Simulation summary

When Co on the Ga site (Co_{Ga}) in hexagonal gallium telluride in P6_3/mmc (1/16 substitution) is calculated with r2SCAN+D3(BJ), the net spin moment of the cell is 2.002 μB and the largest spin moment on one atom is 1.983 μB.